Calculated properties

We ran DD-PBE0 on interstitial O in amorphous In-Ga-Zn oxide (In:Ga:Zn = 5:1:6) (remark: a learned potential made the glass; not checked against measurements; it may sooner change its charge at most sites; a lower hop is often missed) and found that its standard deviation over sites of the lowest single-hop barrier (charge 0, the O-O bond passes to another pair of O) is 0.34 eV.

When Cl interstitial in amorphous In-Ga-Zn-O (In:Ga:Zn = 5:1:3) is calculated with r²SCAN (remark: a learned potential made the glass; not checked against measurements; a lower hop is often missed; one hop doesn't show how mobile it is), the standard deviation over sites of the lowest single-hop barrier (charge -1, Cl moves to another place) is 0.81 eV.

We ran HISS on an O vacancy in amorphous In-Ga-Mg oxide (In:Ga:Mg = 1:1:1) (remark: a learned potential made the glass; not checked against measurements) and found that its standard deviation over sites of the lowest single-hop barrier (charge +2, the vacancy moves) is 0.37 eV.

We ran r²SCAN on Cl interstitial in amorphous In-Ga-Zn-O (In:Ga:Zn = 2:3:1) (remark: a learned potential made the glass; not checked against measurements; a lower hop is often missed; one hop doesn't show how mobile it is) and found that its standard deviation over sites of the lowest single-hop barrier (charge -1, Cl moves to another place) is 0.60 eV.

We ran HSE06 on a V_O filled by one H in amorphous In-Sn-O, In:Sn = 5:1 (remark: a learned potential made the glass; not checked against measurements; in r2SCAN it would probably ionise first at some sites) and found that its standard deviation over sites of the lowest single-hop barrier (charge +1, from H on metal to a hydroxyl) is 0.42 eV.

We ran DD-PBE0 on O at an interstitial site in amorphous InGaZnO4 formed by cooling at 270 K/ps (remark: a learned potential made the glass; not checked against measurements; it may sooner change its charge at some sites; a lower hop is often missed) and found that its standard deviation over sites of the lowest single-hop barrier (charge -2, the spare oxide ion moves on) is 0.31 eV.